First-principles data

| Formula | Space group | System | Functional | Remark | Result |
|---|---|---|---|---|---|
| Ni2Co3Si10 | Immm, #71 | -3% equibiaxial strain in (100), other strain components zero | GFN1-xTB (tight binding) | - | strain energy per atom 25.75 meV atom⁻¹; average in-plane normal stress (+ tensile, − compressive) -10.77 GPa |
| Cd2MgWO6 | I4/m | - | GGA-PBE | - | volume 12 Å³/atom |
| BaLaScO4 | I4mm | - | GGA-PBE | - | volume 16 Å³/atom |
| ordered W0.5Mo0.5 | Cmmm, #65 | - | WC | - | N(E) within ~0.2 eV of EF 0.520 states/eV per atom; mean magnitude of the group velocity on the Fermi surface 8.237 10⁵ m/s |
| WHfLi2O6 | P4/m, #83 | - | WC | doubtful | harmonic mean of the directional hole effective masses 1.815 m_0 |
| ordered Rb1.5K0.5MnF6 | P-4m2, #115 | - | r2SCAN meta-GGA | - | largest atomic spin magnetic moment 2.820 Bohr magnetons |
| Al4PAs2Sb | Pmm2 | +3% biaxial strain in the (001) plane | GGA-PBEsol | - | min. optical phonon freq. at Γ (imag. as negative) 69.66 cm⁻¹ |
| ZnSiN2 | P3m1, #156 | at p = 3 GPa | PET-OMAD-S (machine-learned potential) | - | min. optical phonon freq. at Γ (imag. as negative) 172.8 cm⁻¹ |
| GaSe | - | ultrathin sheet, at the lattice parameters of GaTe | HSE06 hybrid DFT | - | calculated direct gap Eg,dir 1.719 eV |
| MnMgSSe | R3m, #160 | - | MACE-MPA-0 (machine-learned potential) | not the ground state | min. optical phonon freq. at Γ (imag. as negative) 98.32 cm⁻¹ |
| ordered Al0.5In0.5N | Cm, #8 | - | GGA-PBE | - | ρ 5.362 g/cm3; average nearest-neighbor distance 1.974 Å; unit-cell parameter a 12.23 Å; unit-cell parameter b 3.334 Å; lattice constant c 5.827 Å; conventional unit-cell parameter β 117.7 deg |
| WSSe | - | ultrathin sheet | GGA-PBE | - | electron affinity χ 3.7 eV |
| ordered Hf0.4Ti0.6N | Immm, #71 | - | GGA-PBE | - | enthalpy of formation -1.8 eV per atom |
| PtNiSi | F-43m | - | GGA-PBEsol | - | unit-cell parameter a 5.544 Å; ρ 10.98 g/cm3; average nearest-neighbor distance 2.401 Å |
| GeSiCS | - | ultrathin sheet | WC | doubtful | ionization potential 3.8 eV |
| CoCuIn2 | P4/mmm | - | DFT-LDA | not the ground state | net magnetization 0.1 Bohr magnetons per atom |